First-principles data

Crystal; Space group; System; Functional; Remark; Result; experiment
CdO2SeTi; P4/mmm, no. 123; -; DFT-PBEsol; -; average volume per atom 15 Å3/atom; -
ZrTiS4; P-3m1; -; PBE+D3(BJ); -; "shear modulus (VRH average) 31.09 GPa; E_Hill 74.50 GPa; C11 140.4 GPa; C12 27.55 GPa; C13 8.27 GPa; C33 50.92 GPa"; -
As2Fe3Ni; Pmc21, no. 26; -; DFT-PBE; -; magnetization M 0.7 μB per atom; -
C3Si2Ti; P3m1, no. 156; +3% uniaxial deformation along [0001]; PET-OMat-S (machine-learned potential); -; average volume per atom 12 Å3/atom; -
FeNi2; Cmcm, no. 63; -; DFT (LDA); doubtful: it includes the strain energy of another functional's geometry; enthalpy of formation 0.0 eV per atom; -
Ca2MnO6Ti; P4/mmm, no. 123; at 4 GPa; DFT (LDA); not the ground state; "unit cell dimension a 3.732 Å; c 7.409 Å; density 4.489 g cm⁻³; average nearest-neighbor distance ⟨dNN⟩ 1.991 Å; minimum distance from O to its nearest neighbors 1.804 Å; d_max from O to its first coordination shell 1.900 Å"; -
Ag5In4Sn; Cm, no. 8; biaxial ε∥ = +2%, (010) plane; PBEsol+D3; -; DOS near EF (about ±0.2 eV) 0.335 states/eV per atom; -
GeS; P63/mmc, no. 194; -; r2SCAN+rVV10; -; DOS near EF (about ±0.2 eV) 0.115 states/eV per atom; -
FeMn2CSn; P4/mmm; +3% uniaxial strain along [100], other dimensions held; DFT-PBEsol; -; magnetization M 0.8 μB per atom; -
InLi7O4; Pmmm, no. 47; -; MACE-MPA-0 (machine-learned potential); -; average volume per atom 12 Å3/atom; -
GaInO6Sc2; P-6m2, no. 187; -; DFT-PBEsol; -; average volume per atom 12 Å3/atom; -
NbOBrI; -; sheet; SCAN; -; VBM depth below vacuum 5.6 eV; -
MoS2Se2W; P-6m2, no. 187; at 8 GPa; PBE+D3(BJ); -; relative volume change -9.526 %; -
AgBi2O4Rb; C2, no. 5; -; HSE06@PBE; -; calculated direct band gap 3.275 eV; -
SnGe7; Pmm2; -; DFT-PBE; -; average volume per atom 25 Å3/atom; -
Sn2GeSi5; Cmm2; -; DFT-r2SCAN; doubtful; electron band mass 0.32 m_e; -
As2Ga3Sb; P3m1, no. 156; lattice parameters set to In3As2Sb values; WC; -; DOS near EF (about ±0.2 eV) 0.066 states/eV per atom; -
zinc-blende AlP; -; biaxial ε∥ = -2%, (001) plane; DFT-PBEsol; -; "ΔE vs. the undeformed cell 6.701 meV atom⁻¹; average of the two in-plane principal stresses (tension taken as positive) -2.682 GPa"; -
FGaHfN2; P-6m2, no. 187; -; HSE06@PBE; -; calculated direct band gap 2.658 eV; -
Gd2MoO8Si; I-4, no. 82; biaxial ε∥ = +0.75%, (001) plane; DFT-PBEsol; -; perpendicular strain ε⊥ along the (001) normal -0.631 %; -
HfO4Ti; P-4m2, no. 115; lattice parameters set to HfZrO4 values; DFT-HSE06; -; calculated direct band gap 3.717 eV; -
Ba2BiNbO6; Amm2, no. 38; -; RPBE; doubtful; electron band mass 3.96 m_e; -
Al3B5N8; Cm, no. 8; -1% uniaxial deformation along [100]; HSE06@PBE; -; calculated direct band gap 4.612 eV; -
MoS4W; -; sheet; DFT-r2SCAN; doubtful; mh* (harmonic average over directions) 2.544 m_e; -
Cd3S4Zn; P-43m, no. 215; biaxial ε∥ = -0.5%, (001) plane; DFT-PBEsol; without LO-TO splitting; highest Γ-point phonon frequency 299 cm⁻¹; -
AlGaO3; R-3, no. 148; -; DFT-PBE; -; average volume per atom 9 Å3/atom; -
BeBrCl; Pbam, no. 55; -2% uniaxial deformation along [001]; PBE+D3(BJ); -; "unit cell dimension a 5.395 Å; b lattice parameter 10.31 Å; c 5.230 Å; density 2.839 g cm⁻³; average nearest-neighbor distance ⟨dNN⟩ 2.075 Å; minimum distance from Br to its nearest neighbors 2.182 Å"; -
Br3Cs2I3Sn; Fmm2, no. 42; biaxial ε∥ = -1.2%, (100) plane; HSE06@PBE; -; calculated direct band gap 1.333 eV; unstrained Br3Cs2I3Sn (cubic, Fm-3m): band gap = 1.43 eV
FeO6Sr2Zr; Fm-3m, no. 225; -1.6% uniaxial deformation along [110]; DFT-PBEsol; -; "DOS near EF (about ±0.2 eV) 0.355 states/eV per atom; spin polarisation of the electronic states near the Fermi level -99.99 %; maximum local spin moment 1.681 Bohr magnetons"; -
C2SiTi; P3m1, no. 156; -; MACE-MPA-0 (machine-learned potential); -; lowest Γ-point phonon frequency excluding acoustic modes (imaginary reported as negative) 68.93 cm⁻¹; -
C3NbTa2; P-6m2, no. 187; -3% uniaxial deformation along [0001]; r2SCAN+rVV10; -; calculated VBM–CBM gap 0.0 eV; -
Nb2O8ScY; P2, no. 3; biaxial ε∥ = +1.5%, (001) plane; MACE-MPA-0 (machine-learned potential); -; "ΔE vs. the undeformed cell 3.927 meV atom⁻¹; average of the two in-plane principal stresses (tension taken as positive) 3.263 GPa"; -